Q: What does LDA give for Mg substituting for In (site 5 of 6) in In6Al2N7As in Cm (1 in 12) (remark: doubtful: it includes the strain energy of another functional's geometry)?
A: The substitution energy is -1.3 eV.

Q: What does PBE give for Cl substituting for Se in 1T-PtSe2 in P-3m1 (1 in 18) (remark: doubtful: it includes the strain energy of another functional's geometry)?
A: The substitution energy is 0.4 eV.

Task: estimate the LDA result for In substituting for Ti (site 1 of 2) in ZrTi3O8 in C222 (1 in 9) (remark: doubtful: it includes the strain energy of another functional's geometry).
Answer: substitution energy 7.1 eV

Task: estimate the PBEsol result for a magnesium dopant on a scandium site in Sc₄Ir₇Si₆ (scandium iridium silicide) in Im3̄m, #229 (1-in-8 replacement).
Answer: substitution energy 1.8 eV

Task: estimate the r²SCAN result for Zn substituting for Ga in Th2Ga in I4/mcm (1 in 8).
Answer: substitution energy 0.8 eV

Q: What does optB88-vdW give for an antimony dopant on a tin site (site 2 of 4) in ordered SnS₁.₂₅Se₀.₇₅ in P3m1, #156 (1-in-12 replacement) (remark: doubtful: it includes the strain energy of another functional's geometry)?
A: The substitution energy is 0.9 eV.

Q: What does PBE give for a gallium dopant on a tin site in ordered Sn₀.₅Ge₀.₅ in R3̄m, #166 (1-in-14 replacement) (remark: doubtful: it includes the strain energy of another functional's geometry)?
A: The substitution energy is 0.0 eV.

Task: estimate the SevenNet-l3i5 (machine-learned potential) result for an iodine dopant on a tellurium site (next to 6 Ge) in Sc₂Ge₂Te₅ in P3̄m1, #164 (1-in-20 replacement) (remark: doubtful: it includes the strain energy of another functional's geometry).
Answer: substitution energy 0.0 eV

Task: estimate the r²SCAN result for a gallium dopant on a silicon site (site 2 of 2) in ordered Si₀.₇₅Ge₀.₂₅O₂ in Cmmm, #65 (1-in-6 replacement).
Answer: substitution energy 4.6 eV

Task: estimate the PW91 result for an indium dopant on a zinc site in ZnMgSiO₄ in I2₁2₁2₁, #24 (1-in-4 replacement) (remark: doubtful: it includes the strain energy of another functional's geometry).
Answer: substitution energy 1.9 eV

Q: What does PBE give for a tin dopant on a germanium site (site 1 of 2) in GeSi₆ in P1, #1 (1-in-4 replacement) (remark: doubtful: it includes the strain energy of another functional's geometry)?
A: The substitution energy is 0.5 eV.

Q: What does PBE give for an aluminum dopant on a silicon site in ordered MgGe₀.₅Si₀.₅O₃ in R3, #146 (1-in-4 replacement)?
A: The substitution energy is 1.8 eV.